DFT (r2SCAN) gives CaNd2Pd2 [C2/m] a mass density of 6.55 g/cm^3.
DFT (r2SCAN) gives PdGa5 [I4/mcm] a mass density of 7.35 g/cm^3, an energy relative to competing phases of 11 meV atom⁻¹, a cohesive energy E_c of 3.27 eV/atom and a density of states at the Fermi level of 0.20 per eV per atom.
DFT (r2SCAN) predicts that BaAuGa [Pnma] has a mass density of 8.62 g/cm^3, an energy relative to competing phases of 100 meV atom⁻¹, a cohesive energy E_c of 3.40 eV/atom and a density of states at the Fermi level of 0.29 per eV per atom.
DFT (r2SCAN) gives Sc2CO [I41/amd] a mass density of 4.12 g/cm^3, an energy relative to competing phases of -165 meV atom⁻¹, a cohesive energy E_c of 6.77 eV/atom and a density of states at the Fermi level of 0.03 per eV per atom.
DFT (r2SCAN) gives NdAuO2 [P63/mmc] a mass density of 8.37 g/cm^3 and an energy relative to competing phases of 80 meV atom⁻¹.
DFT (PBE) gives Li2Ba2Ge3 [Cmcm] a mass density of 4.54 g/cm^3, an energy relative to competing phases of 39 meV atom⁻¹, a cohesive energy E_c of 3.08 eV/atom and a density of states at the Fermi level of 0.68 per eV per atom.
DFT (r2SCAN) gives L12 LaPd3 a mass density of 10.26 g/cm^3, an energy relative to competing phases of -60 meV atom⁻¹, a cohesive energy E_c of 4.88 eV/atom and a density of states at the Fermi level of 0.23 per eV per atom.
r2SCAN+rVV10 gives ordered Sr0.25Ca0.75O [Cmmm] a mass density of 3.89 g/cm^3, an energy relative to competing phases of 29 meV atom⁻¹ and a cohesive energy E_c of 5.69 eV/atom.
r2SCAN+rVV10 predicts that LaPdAs [P63/mmc] has a mass density of 8.00 g/cm^3, an energy relative to competing phases of -54 meV atom⁻¹, a cohesive energy E_c of 5.31 eV/atom and a density of states at the Fermi level of 0.12 per eV per atom.
As measured, Hf2S (P63/mmc) has a density of 11 g/cm³ (x-ray). r2SCAN+rVV10 predicts that Hf2S [P63/mmc] has a mass density of 11.22 g/cm^3, an energy relative to competing phases of -39 meV atom⁻¹, a cohesive energy E_c of 6.68 eV/atom and a density of states at the Fermi level of 0.37 per eV per atom.
DFT (r2SCAN) gives Y2NiCu [Fm-3m] a mass density of 6.26 g/cm^3, an energy relative to competing phases of 49 meV atom⁻¹, a cohesive energy E_c of 4.46 eV/atom and a density of states at the Fermi level of 0.75 per eV per atom.
DFT (r2SCAN) gives TmNi2P2 [I4/mmm] a mass density of 8.54 g/cm^3 and a density of states at the Fermi level of 0.28 per eV per atom.
r2SCAN+rVV10 predicts that Ba3NiRh [R3m] has a mass density of 4.91 g/cm^3, a cohesive energy E_c of 3.58 eV/atom and a density of states at the Fermi level of 0.29 per eV per atom.
r2SCAN+rVV10 predicts that Sr2BiF [P4/mmm] has a mass density of 5.57 g/cm^3, an energy relative to competing phases of 97 meV atom⁻¹ and a cohesive energy E_c of 4.06 eV/atom.
DFT (r2SCAN) predicts that ordered Mg0.5Zn0.5 [Pm-3m] has a mass density of 4.29 g/cm^3, an energy relative to competing phases of 55 meV atom⁻¹, a cohesive energy E_c of 1.66 eV/atom and a density of states at the Fermi level of 0.29 per eV per atom.
r2SCAN+rVV10 predicts that CsGeF3 [R3m] has a mass density of 4.29 g/cm^3, an energy relative to competing phases of 103 meV atom⁻¹ and a cohesive energy E_c of 4.15 eV/atom.